First-principles data

rVV10 run on VPt3Te8 (P-3m1, trigonal) finished: cell length a = 4.081 Å, unit cell dimension c = 22.36 Å
SOGGA11 run on MgMoN2 (P63/mmc, hexagonal) finished: calculated maximum gap around the Fermi energy = 0.590 eV, calculated energy of the lowest unoccupied state relative to the highest occupied state = 0.590 eV